Within PBE, GeSi2N4 [No. 9] (ε_[010] = +1%, uniaxial) is found to have a longest Si–neighbour distance in the first coordination sphere of 1.789 Å and an average lateral strain of -0.246 %.